Simulation summary

| formula | space group | functional | result |
|---|---|---|---|
| hexagonal Ru4Ir3(0001) | P63/m | r²SCAN | adsorption energy E_ads of O at the r2SCAN level -0.31 eV; ΔE_CO* (r2SCAN) -2.25 eV; ΔE(O*) − ΔE(CO*) computed with r2SCAN 1.937 eV |
| monoclinic PbTi2O6 | C2/m | B3LYP | calculated direct gap Eg^dir 2.76 eV; calculated energy gap including spin-orbit interaction 2.48 eV; crystallographic density Dx 5.99 g cm⁻³; ΔE vs. competing phases 53 meV/atom |